Calculated properties

We ran HSE06 on the (100) face of Hf2Ge (I4/mcm, #140) (6.5-Å-thick slab) and found that its DOS near EF (about ±0.2 eV) is 0.522 states/eV per atom.
When the (001) surface of SrPt4Ga2 (P42/mnm) (8.0 Å film) is calculated with PBEsol (remark: doubtful), the DOS near EF (about ±0.2 eV) is 0.399 states/eV per atom.
We ran HSE06 on the (101) face of Ti5Te4 (I4/m, #87) (10.3-Å-thick slab) and found that its DOS near EF (about ±0.2 eV) is 0.468 states/eV per atom.
We ran r2SCAN on the (100) face of AgIn (P2_1/m, #11) (9.7-Å-thick slab) (remark: doubtful) and found that its DOS near EF (about ±0.2 eV) is 0.315 states/eV per atom.
We ran r2SCAN on the (110) face of MgLa2 (P4/mmm, #123) (7.9-Å-thick slab) and found that its DOS near EF (about ±0.2 eV) is 1.245 states/eV per atom.
When the (11-20) surface of CaPtGa (P-6m2) (6.4 Å film) is calculated with r²SCAN+SOC, the DOS near EF (about ±0.2 eV) is 0.572 states/eV per atom.
When the (10-11) surface of Mo6Ni7 (R-3m) (12.1 Å film) is calculated with HSEsol, the DOS near EF (about ±0.2 eV) is 0.754 states/eV per atom.
We ran r²SCAN+rVV10 on Sn3Se4 (R-3m, #166) and found that its DOS near EF (about ±0.2 eV) is 0.395 states/eV per atom.
When ordered Hf0.6Zr0.4C (I4/mmm, #139) is calculated with vdW-DF3-opt1, the DOS near EF (about ±0.2 eV) is 0.140 states/eV per atom.
We ran HSE06 on the (101) face of Pd5Cu4 (I4/mmm, #139) (10.1-Å-thick slab) and found that its DOS near EF (about ±0.2 eV) is 0.391 states/eV per atom.
When the (001) surface of AuAl8 (I4/mmm) (4.0 Å film) is calculated with LDA, the DOS near EF (about ±0.2 eV) is 0.518 states/eV per atom.
When EuRu2As2 (I4/mmm) is calculated with PBEsol, the DOS near EF (about ±0.2 eV) is 0.809 states/eV per atom, the spin polarization ratio near the Fermi energy is 57.19 % and the largest local magnetic moment (spin contribution) is 6.760 Bohr magnetons.
We ran PBEsol on the (001) surface of rock-salt YSb (Fm-3m) (9.2 Å film) and found that its DOS near EF (about ±0.2 eV) is 0.138 states/eV per atom.
When the (001) face of LaRh4Sn6 (I-42m, #121) (14.4-Å-thick slab) is calculated with HSEsol, the DOS near EF (about ±0.2 eV) is 0.419 states/eV per atom.
We ran r2SCAN on the (101) face of AuAl (P4/nmm, #129) (8.8-Å-thick slab) and found that its DOS near EF (about ±0.2 eV) is 0.368 states/eV per atom.
When the (010) face of Rh2AsBi (P2_1/c, #14) (9.8-Å-thick slab) is calculated with PBEsol, the DOS near EF (about ±0.2 eV) is 0.425 states/eV per atom.
We ran r²SCAN+D3(BJ) on the (001) face of TaNb2O6 (P4_2/mnm, #136) (17.5-Å-thick slab) and found that its DOS near EF (about ±0.2 eV) is 0.335 states/eV per atom.
When the (110) face of TiTa2NbC4 (P4mm, #99) (4.4-Å-thick slab) is calculated with HSE06, the DOS near EF (about ±0.2 eV) is 0.244 states/eV per atom.
We ran SG4 on the (101) face of ScMo2Al4 (I4/mmm, #139) (8.2-Å-thick slab) and found that its DOS near EF (about ±0.2 eV) is 0.635 states/eV per atom.
When the (10-10) face of Mg3Y3Rh2Zn (P-62m, #189) (6.4-Å-thick slab) is calculated with r2SCAN (remark: doubtful), the DOS near EF (about ±0.2 eV) is 0.712 states/eV per atom.
When the (10-10) surface of RhSn (P63/mmc) (10.1 Å film) is calculated with r2SCAN (remark: doubtful), the DOS near EF (about ±0.2 eV) is 0.296 states/eV per atom.
When the (10-10) face of Ti2NbRu6Al3 (P-3m1, #164) (7.4-Å-thick slab) is calculated with PBEsol, the DOS near EF (about ±0.2 eV) is 0.745 states/eV per atom.
We ran LDA on the (001) face of CoCu3Sn6 (P2_1/c, #14) (13.7-Å-thick slab) and found that its DOS near EF (about ±0.2 eV) is 0.459 states/eV per atom.
When the (100) face of FeCo4Ge (C2/m, #12) (14.9-Å-thick slab) is calculated with r2SCAN, the DOS near EF (about ±0.2 eV) is 0.840 states/eV per atom, the spin polarization ratio near the Fermi energy is -62.45 % and the largest local magnetic moment (spin contribution) is 2.728 Bohr magnetons.
When the (001) face of VSn (I4/mmm, #139) (14.8-Å-thick slab) is calculated with PBEsol, the DOS near EF (about ±0.2 eV) is 0.623 states/eV per atom.
We ran r²SCAN+SOC on the (11-20) face of HfNbCSn (P-3m1, #164) (8.2-Å-thick slab) and found that its DOS near EF (about ±0.2 eV) is 0.515 states/eV per atom.
When the (10-11) surface of TiMo4 (R-3m) (11.0 Å film) is calculated with PBEsol, the DOS near EF (about ±0.2 eV) is 0.845 states/eV per atom.
We ran HSE06 on AgInSeTe (R3m) and found that its DOS near EF (about ±0.2 eV) is 0.188 states/eV per atom and its mean Fermi velocity ⟨vF⟩ is 3.175 10⁵ m/s.
We ran r2SCAN on the (100) face of RuRh2Pt (I4/mmm, #139) (7.6-Å-thick slab) and found that its DOS near EF (about ±0.2 eV) is 1.650 states/eV per atom.
When the (10-10) surface of Pd5Zn (P-62m) (16.3 Å film) is calculated with MS-B86bl, the DOS near EF (about ±0.2 eV) is 1.557 states/eV per atom.
We ran HSE06 on the (110) face of Ti3PN (Cmcm, #63) (12.1-Å-thick slab) and found that its DOS near EF (about ±0.2 eV) is 0.410 states/eV per atom.
When the (101) surface of La4PdZn (P4/mcc) (4.7 Å film) is calculated with PBEsol, the DOS near EF (about ±0.2 eV) is 1.455 states/eV per atom.